Calculated properties

Formula & Symmetry & Case & Method & Remark & Result \\
\hline
SiH$_3$Cl* → SiH$_2$Cl* + H* on Si-terminated TaSi$_2$(10$\bar{1}$2) with 11.8 Si/nm² preadsorbed & - & 1.53 nm² cell & RPBE//rev-vdW-DF2 & it binds differently on the clean surface & ΔE$_a$,app (covered − clean), with gas-phase reference states 0.95 eV \\
atomic O adsorbed on Ru(10-15) precovered with 1.8 (Cp) per nm² & - & 1.69 nm² cell & optB88-vdW//rev-vdW-DF2 & the same calculation in rev-vdW-DF2 missed its lab check on clean surfaces & E$_{form}$ using H$_2$O gas and H$_2$ gas as references -0.96 eV \\
amorphous oxide of In and Ga in the atomic ratio 2:1 & - & O atom (bonded to 3 In and 1 Ga; to 3 In without the defect; 3.60 Å from the defect) at an O vacancy holding one H (charge -1; as H on metal; the missing O was bonded to 2 In and 1 Ga; nearest metals Ga at 1.6 Å, In at 1.9 Å, In at 2.4 Å, In at 3.1 Å and Ga at 3.1 Å) & r2SCAN & not checked against measurements; a learned potential made the glass; metals trap two of the electrons, and in HSE06 such forms are almost never as stable as charge +1; without the cell's charged background, about 0.2 eV higher per unit of positive charge; with the core hole its sign may differ & initial-state O 1s core-level shift (CLS) from the mean O binding energy in the defect-free film -0.06 eV; O 1s binding energy shift in the initial-state approximation, relative to the same atom without the defect 0.35 eV \\
gas-phase conversion of TaBr$_5$ to Ta(SiCl$_3$)Br$_4$ via silylation by Si$_2$Cl$_6$ with release of SiBrCl$_3$ & - & - & ωB97X-D3(BJ) & an atom bridges the metal and another atom in the product & r_Ta–Si (new bond in product 1) 2.57 Å; first-product Mayer bond order for the newly created Ta–Si bond 0.86; Hirshfeld charge of Ta in the first product 0.38 e \\
wurtzite AlN & P63mc & Ti on Al's site next to Zn on Al's site, charge -1, spin 1/2, about Cs symmetry, nucleus: N with 3 Al at 1.87 Å and 1 Ti at 2.10 Å, 2.1 Å from the atom with the most spin & PBEsol on HSE06 geometries & - & isotropic hyperfine parameter A$_{iso}$ of ¹⁴N -3.46 MHz; ¹⁴N anisotropic hyperfine constant b (A∥ = a + 2b) 1.17 MHz; ¹⁴N nuclear quadrupole coupling constant 0.23 MHz; net spin within the atom's Voronoi cell 0.034 electrons \\
the aqueous cleavage of the Si-H bond of SiH(SiH3)2-H (a cluster model of silicon) by water & - & 6 further explicit waters, in pure water, associative path & PBE0-D3(BJ)/SMD//B3LYP-D4 & this method missed its lab check; the change with temperature is unreliable & log10 of the per-bond transition state theory rate in s⁻¹ at 80 °C in pure H2O -3.3; log10 of the per-bond transition state theory rate in s⁻¹ at 160 °C in pure H2O -1.9 \\
bare (001) surface of monoclinic HfO$_2$ & - & surface Hf atom (bonded to 5 O, and to F of the adsorbate; 0.9 Å below the adsorbate-free surface's top heavy atom) beside intact adsorbed SF6, coverage 0.95 per nm² & PBEsol ΔSCF on r2SCAN+rVV10 geometries & its lab check passed, but had no case like this; the surface is metastable, as it has a lower form; less sure for a transition metal in a compound & ΔBE(Hf 4f7/2) vs. the substrate peak 0.12 eV \\
hydroxylated α-cristobalite SiO$_2$(101) (single silanols, 4.9 OH/nm²) & - & Sb atom (in Br2Sb; bonded to 2 Br, and to O of the surface) of the adsorbed product of the step O-H* + SbBr3 → O-SbBr2* + HBr, coverage 0.61 per nm² & r2SCAN ΔSCF on r2SCAN+rVV10 geometries & not checked against measurements; the product may have lower forms; less sure, as electrons probably drifted into a level that the hole pulls down & ΔBE(Sb 3d5/2) vs. gas-phase SbBr$_3$ (reference Sb bonded to 3 Br) -0.76 eV; Sb 3d5/2 final-state shift (screening part only) vs. Sb bonded to 3 Br in SbBr$_3$(g) -0.50 eV \\
H/Ge(110) surface, H-covered everywhere but the reaction site & - & reaction GeCl2(g) → GeCl2* (addition to dangling bonds; the Ge atom bridges the two sites) at two bonded surface atoms (bare Ge and bare Ge), 1.36 nm² cell & HSE06-D3(BJ)//r2SCAN+rVV10 with a ωB97M-V cluster correction & not checked against measurements; one of the step's bonds has already formed & binding energy before reaction (negative if bound) -0.82 eV \\
gaseous InH2(OMe) & - & name: dihydrido(methoxo)indium & G0W0@ωB97X-D3(BJ)//ωB97X-D3(BJ) & not checked against measurements & ionization energy of occupied level 8, counted from the highest, degenerate levels grouped 21.4 eV; ionization energy of occupied level 9, counted from the highest, degenerate levels grouped 24.9 eV; ionization energy of occupied level 10, counted from the highest, degenerate levels grouped 29.7 eV \\
OH-terminated amorphous InGaZnO$_4$ (6.9 OH nm⁻²) & - & band of the O-H stretch of weakly hydrogen-bonded OH bonded to Ga and In (one mode per cell) at the reacting site after the step O-H* + O-SiMe2(NMe2)* → (O)2SiMe2* + HNMe2 (earlier: SiMe2(NMe2)2 binds at O-H and loses NMe2 as HNMe2), 1.2 nm² cell & rev-vdW-DF2 & one small patch, and a learned potential made the glass; the product may have lower forms & mean bond length ⟨r⟩ of the stretching bonds 0.979 Å \\
3C-SiC & F$\bar{4}$3m & native Si interstitial, 3C polytype, charge +2, spin 1, about C3v symmetry, nucleus: Si with 4 C at 1.83 Å and 6 Si at 2.38 to 2.40 Å, part of the defect and with the most spin & r2SCAN on HSE06 geometries & the ground state is unsure; the cell is far too small for this state; the isotropic part lacks core polarization & ²⁹Si isotropic hf coupling (A$_{xx}$ + A$_{yy}$ + A$_{zz}$)/3 -3.15 MHz; axial spin-dipolar term b of the ²⁹Si A-tensor (A∥ = a$_{iso}$ + 2b) 1.17 MHz \\
Mo(CH$_2$CHCHCH$_2$)$_3$ adsorbed on Mo(110) with a precoverage of 9.1 CO nm⁻² & - & 1.75 nm² cell & r2SCAN+rVV10//rev-vdW-DF2 & the same calculation in rev-vdW-DF2 missed its lab check on clean surfaces; the program warned about an electronic state; includes a transfer of charge that depends on the cell, and is probably overstated; an adsorbed state may be short-lived; it binds differently on the clean surface & change in E$_{ads}$ with respect to the pristine surface (positive = less strongly bound) 6.16 eV \\
reaction Si2H6* → 2 SiH3* on Si-terminated tetragonal WSi2(112) precovered with 4.8 CH3 per nm² & - & 1.24 nm² cell & r2SCAN+rVV10//rev-vdW-DF2 & the same calculation in rev-vdW-DF2 missed its lab check on clean surfaces' barriers; the barrier may be too high, as the path starts above the reactants' lowest state; the layer rearranges into a higher form than its reference, and a lower one may exist & activation barrier relative to the adsorbed reactant 1.87 eV; transition-state energy relative to the separately adsorbed products 2.09 eV; E$_a$,app (from the gas-phase reactant) 1.62 eV; ΔE$_a$,app (covered − clean), with gas-phase reference states 1.51 eV \\
Si$_2$H$_6$ decomposition (Si$_2$H$_6$* → 2 SiH$_3$*) on Ni/Si-terminated NiSi(111) predosed with 8.6 CO per nm² & - & 1.16 nm² cell & rev-vdW-DF2 & this method missed its lab check on clean surfaces' barriers; the saddle has no imaginary mode on a rigid slab; the surface itself rearranges; the layer rearranges into a higher form than its reference, and a lower one may exist; DFT didn't follow the whole path & E$_a$,app (from the gas-phase reactant) 1.57 eV \\
an O vacancy with added N near the interface of amorphous HfO2 on amorphous InGa3Zn2O8 & - & 1.4 Å into the amorphous InGa3Zn2O8 from interface 1 & HSE06 & one site in one model; the passivant doesn't stay bonded at the defect; its depth differs with its charge & total spin moment in charge state +5 0.00 μ_B; d$_{min}$ of the N atom (bond to O, q = +5) 1.202 Å; q$_{IAO}$(N), charge state +5 0.32 e \\